First-principles data

PBEsol predicts that Ti2NiPd5 (#139) has a mixing energy relative to TiPd3 and TiNi3 in the Pm-3m structure of 26.09 meV per atom.